DFT results

## 4H-carborundum in P6₃mc, #186, O-for-C substitution, 4H, C(h) site, q = +1, S = 1/2, n_def = 1×10²⁰ cm⁻³, no phonon-carrier scattering
PBEsol (partly with r2SCAN force constants) + T-matrix and Boltzmann transport results
remark: the same calculation in r2SCAN missed its lab check on dopants that give free carriers; the defect's scattering is probably a little low; leaves out scattering by the defect's spin or reorientation; from a small supercell, whose images affect the defect strongly
mean phonon-defect scattering rate from the force-constant change alone (2 THz): 0.53 ns⁻¹
mean phonon-defect scattering rate from the force-constant change alone (3 THz): 3.5 ns⁻¹
mean phonon-defect scattering rate from the force-constant change alone (4 THz): 18 ns⁻¹
mean phonon-defect scattering rate from the force-constant change alone (6 THz): 140 ns⁻¹
mean phonon-defect scattering rate from the force-constant change alone (8 THz): 110 ns⁻¹
mean phonon-defect scattering rate from the force-constant change alone (12 THz): 80 ns⁻¹

## C in Fd-3m, O on C's site, charge -1, 1 unpaired electron, no free-carrier scattering, 1e20 defects/cm³
HSE06 (partly with r2SCAN force constants) + T-matrix and Boltzmann transport results
remark: the same calculation in r2SCAN missed its lab check on dopants that give free carriers; leaves out scattering by the defect's spin or reorientation; rough, as its spin state depends on the k-points
mean phonon-defect scattering rate from the force-constant change alone (4 THz): 0.41 ns⁻¹
mean phonon-defect scattering rate from the force-constant change alone (6 THz): 2.5 ns⁻¹
mean phonon-defect scattering rate from the force-constant change alone (8 THz): 12 ns⁻¹
mean phonon-defect scattering rate from the force-constant change alone (12 THz): 170 ns⁻¹
mean phonon-defect scattering rate from the force-constant change alone (16 THz): 150 ns⁻¹
mean phonon-defect scattering rate from the force-constant change alone (24 THz): 110 ns⁻¹

## β-trisilicon tetranitride, Ti-for-Si substitution, 1 × 10²⁰ neutral defects per cubic centimeter
r2SCAN + T-matrix and Boltzmann transport results
remark: this method missed its lab check; this method makes the pure crystal's conductivity far too high
mean phonon-defect scattering rate from the force-constant change alone (2 THz): 0.49 ns⁻¹
mean phonon-defect scattering rate from the force-constant change alone (3 THz): 5.8 ns⁻¹
mean phonon-defect scattering rate from the force-constant change alone (4 THz): 9.3 ns⁻¹
mean phonon-defect scattering rate from the force-constant change alone (6 THz): 67 ns⁻¹
mean phonon-defect scattering rate from the force-constant change alone (8 THz): 97 ns⁻¹
mean phonon-defect scattering rate from the force-constant change alone (12 THz): 76 ns⁻¹

## ZnInGaO4 in R3m, Zr on Ga's site, ordered model, charge +1, no free-carrier scattering, 1e20 defects/cm³
r2SCAN + T-matrix and Boltzmann transport results
remark: this method missed its lab check on dopants that give free carriers; the defect's scattering is probably a little low; the real, disordered material conducts heat much less well
mean phonon-defect scattering rate from the force-constant change alone (0.5 THz): 0.0042 ns⁻¹
mean phonon-defect scattering rate from the force-constant change alone (1 THz): 0.070 ns⁻¹
mean phonon-defect scattering rate from the force-constant change alone (1.5 THz): 0.38 ns⁻¹
mean phonon-defect scattering rate from the force-constant change alone (2 THz): 1.4 ns⁻¹
mean phonon-defect scattering rate from the force-constant change alone (3 THz): 38 ns⁻¹
mean phonon-defect scattering rate from the force-constant change alone (4 THz): 25 ns⁻¹

## B3 aluminum monophosphide, O at an interstitial site, net charge -2 per defect, number density 1 x 10^20/cm^3, scattering by free charge carriers excluded
PBEsol (partly with r2SCAN force constants) + T-matrix and Boltzmann transport results
remark: the same calculation in r2SCAN missed its lab check on dopants that give free carriers; the defect's scattering is probably a little low
mean phonon-defect scattering rate from the force-constant change alone (1 THz): 0.27 ns⁻¹
mean phonon-defect scattering rate from the force-constant change alone (1.5 THz): 1.6 ns⁻¹
mean phonon-defect scattering rate from the force-constant change alone (2 THz): 5.6 ns⁻¹
mean phonon-defect scattering rate from the force-constant change alone (3 THz): 60 ns⁻¹
mean phonon-defect scattering rate from the force-constant change alone (4 THz): 120 ns⁻¹
mean phonon-defect scattering rate from the force-constant change alone (6 THz): 110 ns⁻¹

## β-gallium sesquioxide in C2/m, #12, Na-for-Ga substitution, octahedral Ga position, defect charge -2, N_defect = 1 x 10^20 cm^-3, carrier scattering of phonons omitted
r2SCAN + T-matrix and Boltzmann transport results
remark: this method missed its lab check on dopants that give free carriers; the defect's scattering is probably a little low
mean phonon-defect scattering rate from the force-constant change alone (1.5 THz): 1.5 ns⁻¹
mean phonon-defect scattering rate from the force-constant change alone (2 THz): 6.2 ns⁻¹
mean phonon-defect scattering rate from the force-constant change alone (3 THz): 48 ns⁻¹
mean phonon-defect scattering rate from the force-constant change alone (4 THz): 75 ns⁻¹
mean phonon-defect scattering rate from the force-constant change alone (6 THz): 80 ns⁻¹

## zincblende boron monophosphide, Sn-for-P substitution, net charge -1 per defect, number density 1 x 10^20/cm^3, scattering by free charge carriers excluded
HSE06 (partly with r2SCAN force constants) + T-matrix and Boltzmann transport results
remark: the same calculation in r2SCAN missed its lab check on dopants that give free carriers
mean phonon-defect scattering rate from the force-constant change alone (1.5 THz): 0.0073 ns⁻¹
mean phonon-defect scattering rate from the force-constant change alone (2 THz): 0.022 ns⁻¹
mean phonon-defect scattering rate from the force-constant change alone (3 THz): 0.12 ns⁻¹
mean phonon-defect scattering rate from the force-constant change alone (4 THz): 0.44 ns⁻¹
mean phonon-defect scattering rate from the force-constant change alone (6 THz): 7.2 ns⁻¹
mean phonon-defect scattering rate from the force-constant change alone (8 THz): 46 ns⁻¹

## MgO in Fm-3m, interstitial Cu, charge +1, no free-carrier scattering, 1e20 defects/cm³
PBEsol (partly with r2SCAN force constants) + T-matrix and Boltzmann transport results
remark: the same calculation in r2SCAN missed its lab check on dopants that give free carriers; the defect's scattering is probably a little low; rough, as an atom is too loosely held to be harmonic
mean phonon-defect scattering rate from the force-constant change alone (2 THz): 1200 ns⁻¹
mean phonon-defect scattering rate from the force-constant change alone (3 THz): 540 ns⁻¹
mean phonon-defect scattering rate from the force-constant change alone (4 THz): 290 ns⁻¹
mean phonon-defect scattering rate from the force-constant change alone (6 THz): 300 ns⁻¹
mean phonon-defect scattering rate from the force-constant change alone (8 THz): 180 ns⁻¹
mean phonon-defect scattering rate from the force-constant change alone (12 THz): 300 ns⁻¹

## wurtzite aluminium nitride, As-for-Al substitution, 1 × 10²⁰ neutral defects per cubic centimeter
r2SCAN + T-matrix and Boltzmann transport results
remark: this method missed its lab check
mean phonon-defect scattering rate from the force-constant change alone (2 THz): 1.7 ns⁻¹
mean phonon-defect scattering rate from the force-constant change alone (3 THz): 14 ns⁻¹
mean phonon-defect scattering rate from the force-constant change alone (4 THz): 110 ns⁻¹
mean phonon-defect scattering rate from the force-constant change alone (6 THz): 130 ns⁻¹
mean phonon-defect scattering rate from the force-constant change alone (8 THz): 96 ns⁻¹
mean phonon-defect scattering rate from the force-constant change alone (12 THz): 87 ns⁻¹

## monoclinic HfO2 in P21/c, Be on Hf's site, charge -2, Be relaxed off the site, like an interstitial beside a vacancy, no free-carrier scattering, 1e20 defects/cm³
HSE06 (partly with r2SCAN force constants) + T-matrix and Boltzmann transport results
remark: the same calculation in r2SCAN missed its lab check on dopants that give free carriers; the defect's scattering is probably a little low; the host's anharmonic force constants fit less well than usual
mean phonon-defect scattering rate from the force-constant change alone (1.5 THz): 21 ns⁻¹
mean phonon-defect scattering rate from the force-constant change alone (2 THz): 130 ns⁻¹
mean phonon-defect scattering rate from the force-constant change alone (3 THz): 93 ns⁻¹
mean phonon-defect scattering rate from the force-constant change alone (4 THz): 80 ns⁻¹
mean phonon-defect scattering rate from the force-constant change alone (6 THz): 94 ns⁻¹
mean phonon-defect scattering rate from the force-constant change alone (8 THz): 99 ns⁻¹

## 3C-gallium monophosphide, Si-for-Ga substitution, net charge +1 per defect, number density 1 x 10^20/cm^3, scattering by free charge carriers excluded
HSE06 (partly with r2SCAN force constants) + T-matrix and Boltzmann transport results
remark: the same calculation in r2SCAN missed its lab check on dopants that give free carriers; the defect's scattering is probably a little low
mean phonon-defect scattering rate from the force-constant change alone (0.5 THz): 0.00076 ns⁻¹
mean phonon-defect scattering rate from the force-constant change alone (1 THz): 0.013 ns⁻¹
mean phonon-defect scattering rate from the force-constant change alone (1.5 THz): 0.083 ns⁻¹
mean phonon-defect scattering rate from the force-constant change alone (2 THz): 0.51 ns⁻¹
mean phonon-defect scattering rate from the force-constant change alone (3 THz): 10 ns⁻¹

## diamond-cubic Ge in Fd-3m, interstitial Si, neutral, 1e20 defects/cm³
r2SCAN + T-matrix and Boltzmann transport results
remark: this method missed its lab check
mean phonon-defect scattering rate from the force-constant change alone (0.5 THz): 0.11 ns⁻¹
mean phonon-defect scattering rate from the force-constant change alone (1 THz): 2.9 ns⁻¹
mean phonon-defect scattering rate from the force-constant change alone (1.5 THz): 99 ns⁻¹
mean phonon-defect scattering rate from the force-constant change alone (2 THz): 100 ns⁻¹
mean phonon-defect scattering rate from the force-constant change alone (3 THz): 86 ns⁻¹
mean phonon-defect scattering rate from the force-constant change alone (4 THz): 42 ns⁻¹